First-principles data

Task: estimate the transition-state theory on r2SCAN+rVV10 result for the reaction Mo(NtBu)2(NMe2)2 → Mo(NtBu)2(NMe2)* + NMe2* (Mo(NtBu)2(NMe2)2 = bis(tert-butylimido)bis(dimethylamido)molybdenum) at a full inhibitor layer of pyridine (bound by pyridine → C5H4N* + ½ H2; 4.5 per nm²) on clean TiN(100) surface (1.78 nm² supercell, gas pressure 10 Pa) (remark: not checked against measurements; a structure isn't fully relaxed; from a constrained structure, not a true saddle; the final products' energy is unknown; with estimated vibrations).
Answer: log10 of the site-normalized net reaction rate in s⁻¹ at 150 °C, with competing channels neglected -46.9, log10 of the site-normalized net reaction rate in s⁻¹ at 250 °C, with competing channels neglected -39.3 and log10 of the site-normalized net reaction rate in s⁻¹ at 350 °C, with competing channels neglected -34.2

Task: estimate the ωB97X-D3(BJ) result for the transition state of the gas-phase protolysis Ir(EtCp)(cod) + HCOOH → Ir(HCOO)(cod) + EtCpH (singlet path; EtCpH: 1-ethylcyclopentadiene, cod: 1,5-cyclooctadiene).
Answer: length of the forming H–C bond 1.44 angstrom and Mayer bond index for the forming H-C bond 0.45

Q: What does CCSD(T)//ωB97X-D3(BJ) give for the gas-phase dissociative ionization e⁻ + ZnMe(iPr) → ZnMe⁺ + iPr + 2 e⁻ (remark: not checked against measurements)?
A: The Eth (thermochemical, 0 K) is 10.08 eV.

Q: What does HSE06 (relaxed in HSE06) give for nitrogen incorporated in place of oxygen in an amorphous oxide of In, Ga and Zn in the atomic ratio 1:1:2 (site average) (remark: a learned potential made the glass; not checked against measurements, and a related check on crystals missed)?
A: The transition level ε(+/0) measured down from the CBM is 1.10 eV, the transition level ε(0/-) measured down from the CBM is 1.06 eV, the transition level ε(+/-) measured from the VBM is 1.48 eV, the transition level ε(+/0) measured from the VBM is 1.45 eV and the transition level ε(0/-) measured from the VBM is 1.49 eV.

Task: estimate the DFT-r2SCAN result for an In atom (bonded to 6 O at 2.08 to 2.35 Å) in amorphous mixed oxide of indium, gallium and zinc in the atomic proportions 2:2:1 (quenched sample no. 2, free of defects) (remark: such values missed their lab check, which had only other elements; a learned potential made the glass; the sign means little, as η is near 1).
Answer: ¹¹⁵In NQCC (C_Q) -187 MHz and electric field gradient asymmetry parameter 0.90

Q: What does B2GP-PLYP-D3(BJ)//ωB97X-D3(BJ) give for the gas-phase dissociation TiCpMe2 → TiMe2 + Cp (remark: not checked against measurements)?
A: The energy required to break the bond at T = 0 K is 4.26 eV.

Task: estimate the DFT-r2SCAN result for a Zn atom (bonded to 5 O; 3.70 Å from the defect) at interstitial H (charge -1; as H on metal; nearest metals Zn at 1.7 Å, In at 1.9 Å, Zn at 2.5 Å, In at 2.9 Å and Zn at 3.2 Å) in amorphous mixed oxide of indium, gallium and zinc in the atomic proportions 1:1:4 (remark: not checked against measurements; a learned potential made the glass; usually not the lowest form at this charge; without the cell's charged background, about 0.2 eV higher per unit of positive charge; with the core hole its sign may differ).
Answer: initial-state Zn 1s core-level shift (CLS) from the mean Zn binding energy in the defect-free film -0.05 eV and Zn 1s binding energy shift in the initial-state approximation, relative to the same atom without the defect 0.07 eV

Task: estimate the PW6B95-D3(BJ)//ωB97X-D3(BJ) result for the gas-phase oxidative addition Ru(C2H5)Cp(CO) + SiH2Cl2 → RuH(SiHCl2)(C2H5)Cp(CO) (remark: the same calculation in ωB97M-V missed its lab check on activation energies).
Answer: enthalpy of activation at 298 K (singlet pathway, from separated reactants) 36.5 kJ/mol

Q: What does r2SCAN+rVV10 give for monoclinic P21/c Hf₀.₅Zr₀.₅O₂ (in-plane cell vectors of the polar phase's (101) plane scaled by -1% biaxial strain, own orientation of lowest energy, one special quasi-random Hf₁₆Zr₁₆O₆₄ cell) (remark: not checked against measurements; the monoclinic phase is strongly distorted)?
A: The shortest pseudocubic lattice parameter is 4.989 angstrom, the intermediate edge length of the pseudocubic cell is 5.175 angstrom and the longest edge of the pseudocubic cell is 5.487 angstrom.

Q: What does r2SCAN on r2SCAN+rVV10 geometries give for an S atom (bonded to 2 C, and to Co of the surface) of intact adsorbed thiophene on bare CoSi2(111), ending in a Si-Co-Si trilayer (coverage 0.91 per nm²)?
A: The Q_Bader of S (ground state) is 0.01 e, the atoms-in-molecules (AIM) charge on S with the core vacancy present and its charge counted is -0.09 e and the screening electrons gained by the adsorbate with the core hole (Bader count, which overstates charge transfer) is 0.69.

Q: What does transition-state theory on rev-vdW-DF2//r2SCAN+rVV10 give for the reaction HfI4 → HfI3* + I* at a full inhibitor layer of pyridine (bound by pyridine → C5H4N* + ½ H2; 4.7 per nm²), less one molecule per cell, on clean W(110) surface (1.48 nm² supercell, gas pressure 10 Pa) (remark: not checked against measurements; from a constrained structure, not a true saddle; the inhibitors move aside, over an unknown barrier; the rate leaves out the wait in a deeper state, so may be far too fast; the top may be a constrained point on the way into the layer; with estimated vibrations)?
A: The log10 of the site-normalized net reaction rate in s⁻¹ at 150 °C, with competing channels neglected is 4.0, the log10 of the site-normalized net reaction rate in s⁻¹ at 250 °C, with competing channels neglected is 3.7 and the log10 of the site-normalized net reaction rate in s⁻¹ at 350 °C, with competing channels neglected is 3.0.

Task: estimate the DFT-PBEsol result for Zr-doped SrTiO₃ perovskite (1 Zr replacing Ti per 4 f.u.) (epitaxial (001) film, -3% in-plane biaxial strain, P4 symmetry) (remark: not checked against measurements; for one orientation of the dopants).
Answer: min. optical phonon freq. at Γ (20 atoms/cell, no NAC) 87 1/cm and highest Γ-point optical phonon frequency (20-atom cell, without LO-TO splitting) 839 1/cm

Task: estimate the rev-vdW-DF2 result for the fragmentation of adsorbed CH₂CHCH₂ into CH₂CH and CH₂ adspecies on Si-terminated NiSi₂(111) (remark: not checked against measurements).
Answer: ΔrE for separately adsorbed species 0.81 eV

Task: estimate the DFT (LDA) result for a 5-layer stack of MoS2 in AbA BcB CaC BcB CbC stacking (stacking sequence read from the bottom up, capital letters denote anions) (remark: not checked against measurements).
Answer: vacuum-aligned VBM (upper-side vacuum) -5.383 eV and E_CBM w.r.t. the vacuum above the top surface -4.587 eV

Task: estimate the DFT-r2SCAN result for cubic Mo in Im3̄m (tensile loading in the [110] direction, uniaxial stress state).
Answer: minimum phonon frequency over q-points commensurate with a small supercell at a tensile strain of 15% (excluding acoustic modes at Γ, imaginary given as negative) 2.62 THz and minimum phonon frequency over q-points commensurate with a small supercell at a tensile strain of 20% (excluding acoustic modes at Γ, imaginary given as negative) 0.46 THz

Q: What does r2SCAN+rVV10 with HSE06 band edges give for a fluorine substitutional on phosphorus in cubic In₄AsP₃ in P4̄3m (ordered alloy, under the most favorable growth conditions for the defect, Δμ_F = -3.79 eV and Δμ_P = -0.7 eV relative to the elemental phases) (remark: not checked against measurements)?
A: The E_f(q = +2, EF = E_VBM) is 0.44 eV, the E_f(q = +1, EF = E_VBM) is 1.12 eV, the E_f(q = 0, EF = E_VBM) is 1.28 eV, the E_f(q = -1, EF = E_VBM) is 3.10 eV, the E_f(q = -2, EF = E_VBM) is 4.48 eV and the defect formation energy E^f for a mid-gap Fermi level is 1.28 eV.

Q: What does r2SCAN+rVV10 give for a free-standing (110) slab of tetragonal (P42/nmc) ZrO₂ with 6 cation layers (3.6 × 3.6 × 5.2 Å cell setting, 1×2 lateral supercell, adsorbate-free, no symmetry breaking allowed) (remark: this method missed its lab check; keeps its phase only while its symmetry is held)?
A: The cation interlayer relaxation Δd_1,2 vs. bulk (counted from the surface inward, top and bottom averaged) is -3.4 %, the cation interlayer relaxation Δd_2,3 vs. bulk (counted from the surface inward, top and bottom averaged) is 2.2 % and the cation interlayer relaxation Δd_3,4 vs. bulk (counted from the surface inward, top and bottom averaged) is 0.0 %.

Q: What does DFT-r2SCAN give for an aluminum substitutional on titanium in anatase TiO₂ in I4₁/amd (ground-state configuration in each charge state) (remark: not checked against measurements)?
A: The minimum eigenvalue of the elastic dipole tensor P(q = -1), electron chemical potential at the VBM (positive for a defect that expands the host) is -5.7 eV, the intermediate principal value of the elastic dipole tensor (positive = expansive) for charge state -1, Fermi level at the VBM is -3.5 eV and the largest principal elastic dipole component, q = -1, Fermi level referenced to and set at the VBM (positive sign for lattice dilation) is -3.5 eV.

Task: estimate the ωB97M-V//ωB97X-D3(BJ) result for the gas-phase dissociation Rh(CO)(CNMe)⁺ → Rh(CO)⁺ + CNMe (CNMe: methyl isocyanide) (remark: not checked against measurements; unsure, as CCSD(T) disagrees; a ground state's spin is unsure).
Answer: energy change on dissociation at 0 K 2.49 eV

Q: What does optB88-vdW//rev-vdW-DF2 give for CH₃CH(CH₃)NCCHN(ads) → CH₃C(CH₃)NCCHN(ads) + H(ads) on CoSi(100) with mixed Co/Si termination (remark: the same calculation in rev-vdW-DF2 missed its lab check)?
A: The Ea from the adsorbed reactant is 1.13 eV.

Q: What does r2SCAN+rVV10 give for zinc cluster (n = 2) on a bare monoclinic-phase HfO₂(1̄11) substrate (most favorable lying-down configuration)?
A: The shortest Zn-Zn distance in the cluster is 2.48 angstrom, the distance to the nearest surface O atom is 2.04 angstrom, the cluster net charge from Bader analysis is 0.19 e, the sum of the Hirshfeld spin moments of the cluster atoms is 0.0 Bohr magnetons and the adhesion energy from a single-point free-cluster reference at the supported geometry (positive if bound) is 1.26 eV.

Task: estimate the harmonic transition-state theory on rev-vdW-DF2 result for the reaction NO* → N* + O* on Sc/Si-terminated ScSi(010) (axes c < a < b) (remark: this method missed its lab check on barriers; the program warned about an electronic state).
Answer: 300 °C reverse rate constant per site at unit coverages, log10(k/s⁻¹) -7.1

Task: estimate the DFT-HSE06 result for an antimony substitutional on cadmium in wurtzite CdSe (atoms exchanged with reservoirs of the pure elements) (remark: not checked against measurements).
Answer: defect formation energy E^f for a mid-gap Fermi level 1.87 eV, stable charge state q at midgap EF 1 e, E_f(q = +2, EF = E_VBM) 0.82 eV and E_f(q = +1, EF = E_VBM) 1.08 eV

Task: estimate the ωB97X-D3(BJ) result for gaseous SiMe3(tBu) (name: (tert-butyl)trimethylsilane).
Answer: q_Hirshfeld(Si) 0.38 e, Hirshfeld charge per methyl ligand -0.10 e and net charge on the tert-butyl ligand from Hirshfeld population analysis -0.08 e

Q: What does HSE06-D3//r2SCAN+rVV10 give for SiCl4 adsorbed on bare zinc-blende ZnS(110) (non-dissociative adsorption, θ = 0.82 nm⁻²) (remark: the same calculation in r2SCAN+rVV10 missed its lab check; at best metastable, as a reacted form is lower in r2SCAN+rVV10)?
A: The ΔE_ads (negative means binding) is -0.71 eV.

Task: estimate the LAK on r2SCAN geometries result for an O atom (bonded to 4 In; 3.23 Å from the defect) at interstitial H (charge -1; as a hydroxyl; nearest metals Zn at 2.6 Å, In at 2.7 Å, In at 2.8 Å, Zn at 2.9 Å and In at 3.1 Å) in amorphous In-Zn oxide (In:Zn = 2:1) (remark: such values missed their lab check; a learned potential made the glass; it may ionize in a larger cell; metals trap two of the electrons, and in HSE06 such forms are almost never as stable as charge +1).
Answer: electric quadrupole coupling constant C_Q of the O-17 nucleus -1.11 MHz

Task: estimate the rev-vdW-DF2 result for the reaction 3 Ir(CH2CHCH2)(CO)3(g) + 5 SiH4(g) → Ir3Si5(s) + 3 CH3CHCH2(g) + 9 CO(g) + 17/2 H2(g) (remark: this method missed its lab check, putting depositions too far uphill).
Answer: ZPE-uncorrected reaction energy (electronic energies only) -1.66 eV, thermodynamic driving force as ΔG of reaction at 200 °C, each gas at 1 bar -9.71 eV, thermodynamic driving force as ΔG of reaction at 300 °C, each gas at 1 bar -11.28 eV and thermodynamic driving force as ΔG of reaction at 400 °C, each gas at 1 bar -12.84 eV

Q: What does scalar-relativistic Hartree-Fock give for an isolated Ga⁰–Os⁰ atom pair (lowest potential curve found, separated-atom asymptote set to zero) (remark: not checked against measurements; lacks spin-orbit coupling, which matters here)?
A: The E_int at R = 1.6 Å is 12.96 eV, the E_int at R = 1.8 Å is 4.895 eV, the E_int at R = 2 Å is 1.534 eV and the E_int at R = 2.2 Å is -0.061 eV.

Task: estimate the ωB97M-V//ωB97X-D3(BJ) result for the gas-phase dissociation Zr(MeCp)Me(OMe)⁻ → ZrMe(OMe)⁻ + MeCp (remark: not checked against measurements).
Answer: energy change on dissociation at 0 K 4.15 eV

Task: estimate the r2SCAN+rVV10 result for the reaction Ru(chd)(CO)3 → C9H7O3Ru* + H* (by C-H scission; Ru(chd)(CO)3 = tricarbonyl(1,3-cyclohexadiene)ruthenium) on bare Pt(111) (1.07 nm² cell) (remark: this method missed its lab check on barriers; its electronic state is in doubt; the adsorbed molecule has a nearly broken bond).
Answer: activation energy Ea referenced to the adsorbed state 0.62 eV

Task: estimate the r2SCAN+rVV10 result for tetragonal ZrO₂ in P42/nmc with Y at 6.25% and Ga at 6.25% of the cation sites and O vacancies at 3.12% of the O sites for charge neutrality (0 GPa, Zr₂₈Y₂Ga₂O₆₂ quasirandom supercell, single configuration).
Answer: Born effective charge Z* of Y (average) 3.98 e, Born effective charge Z* of Zr (average) 5.35 e, Born effective charge Z* of Ga (average) 3.27 e and Born effective charge Z* of O (average) -2.65 e

Q: What does RPBE//rev-vdW-DF2 give for the reaction BC* → B* + C* on Al-terminated θ-CuAl2(001) (remark: not checked against measurements)?
A: The ΔrE for separately adsorbed species is 0.45 eV.